Compound & Space group & Method & K0 [GPa] & observed \\
\hline
WO3 & P31m & DFT (r2SCAN) & 133 & WO3 (P21/c): bulk modulus 27 GPa \\